Crystal	Space group	System	Method	Perpendicular offset Δz of F above the highest-lying atom of the film [Å]	d_min(F_ads–Ir) [Å]
cubic iridium (Ir)	Fm-3m, #225	freestanding 3.11 nm thick membrane with (111) surface orientation, made, thickness: 14 atomic layers, adsorbate: F (ordered, top side only), coverage: 7.8 atoms/nm²	r2SCAN	1.93	1.93